Within r2SCAN, AlAs (F-43m) with Si replacing 3.12% of the Al atoms (6.8×10²⁰ cm⁻³) (periodically repeated neutral dopants, lattice constants fixed at the undoped r2SCAN values, no SOC) (remark: not checked against measurements) is found to have a carrier group velocity at the Fermi surface divided by that of the pristine host band, corrected for the array's zone folding of 0.90, a Bloch character of the unfolded band at the Fermi energy of 85 %, a Si band character at EF of 10 % and a percentage contribution of the replaced atom to the undoped band at the Fermi level of 1.8 %. gaseous BeH2 (name: beryllium dihydride) was studied in binary-encounter-Bethe (BEB) theory on G0W0 levels//ωB97X-D3(BJ) (remark: this method missed its lab check), where its peak value of the total electron ionisation cross-section Q_ion equals 2.99 Å². the elementary step NH3* → NH2* + H* on Br-covered Mo(321) with 7.2 preadsorbed Br atoms per nm² (supercell area of 1.11 nm²) was studied in harmonic transition-state theory on rev-vdW-DF2 (remark: this method missed its lab check on clean surfaces' barriers), where its log10 kf(200 °C) in s⁻¹ equals 5.3, its log10 kf(300 °C) in s⁻¹ equals 6.6, its log10 kf(400 °C) in s⁻¹ equals 7.5 and its log10 of the site-normalized backward rate constant in s⁻¹ at unit coverages, 300 °C equals -1.8. Within PBEsol ΔSCF on HSE06 geometries, a Zr atom (bonded to 5 O at 2.03 to 2.14 Å; 2.1 Å from the defect's centre; 0.9 Å into the amorphous ZrO2 from the interface) at an O vacancy (charge 0; 1.9 Å into the amorphous ZrO2 from the interface) in a stack of all-amorphous ZrO2-on-Al2O3 stack (remark: atoms' shifts narrowly missed their lab check; one small model of the interface) is found to have a defect-induced shift in the Zr 3d binding energy of the same atom of -0.96 eV, an initial-state contribution to the Zr 3d core-level shift relative to the same atom without the defect of -0.36 eV and a final-state component of the Zr 3d CLS vs. the same atom in the defect-free cell of -0.60 eV. Within LAK on r2SCAN geometries, the P63mc phase of ZnO incorporating 1.2×10²¹ Ce atoms per cm³ in place of 2.78% of its Zn atoms (q = 0 dopants in a periodic supercell, undoped-host r2SCAN lattice parameters, site symmetry Cs, scalar-relativistic) (remark: not checked against measurements; another form is close in energy, and other methods may prefer it) is found to have a mean energy of the minority-spin Ce f level in the conduction band (above the valence band edge) of 4.91 eV, a bottom of the minority-spin Ce f level in the conduction band (above the valence band edge) of 4.30 eV, a top of the minority-spin Ce f level in the conduction band (above the valence band edge) of 6.21 eV, a filling of the minority-spin Ce f level in the conduction band of 0.0 % and a share on Ce of the minority-spin Ce f level in the conduction band of 75 %. The complex formed by Cl replacing O and an O-site vacancy in monoclinic ZrO2 (space group P21/c) (charge 0, spin 1/2, on the O site with 3 Zr at a mean 2.09 Å and the O site with 3 Zr at a mean 2.09 Å, about C1 symmetry, nucleus: Zr with 6 O at 2.03 to 2.32 Å and 1 Cl at 2.47 Å, 4.59 Å from the atom with the most spin) was studied in r2SCAN on HSE06 geometries (remark: not checked against measurements), where its ⁹¹Zr quadrupole coupling constant CQ equals -30.8 MHz. the reaction HCHO* → HCO* + H* on Ru(0001) precovered with 1.3 DMPD per nm² (1.59 nm² cell, dmpd: 2,4-dimethylpentadienyl) was studied in RPBE//rev-vdW-DF2 (remark: not checked against measurements; an adsorbed state may be short-lived), where its ΔrE for separately adsorbed species equals -0.42 eV. a single Ti atom adsorbed on the Au(111) surface at a biaxial tensile strain of 3% was studied in r2SCAN+rVV10 (remark: functionals disagree on its spin), where its nearest-neighbour distance to Au at the saddle point for the most facile hop equals 2.52 Å, its adatom height at the transition state of the easiest hop, relative to the clean surface's outermost atom equals 1.70 Å, its Bader charge in the transition state (TS) of the easiest hop equals 1.27 e and its unsigned Hirshfeld spin moment of the adatom in the transition state for the easiest hop equals 1.71 μ_B.